Simulation summary

crystal, space group, case, method, volume [Å^3/atom]
rhombohedral Ga3B2NAs4, R3m, -, HSE06, 16.6
triclinic I8BrCl3, P1, -1.5% biaxial strain in the (100) plane, HSE06+D3(BJ), 37.6
orthorhombic TiPt4Al, Cmmm, -, PET-MAD-S 1.6 (machine-learned potential), 15.2
cubic MgYInCu, F-43m, -, TM, 20.5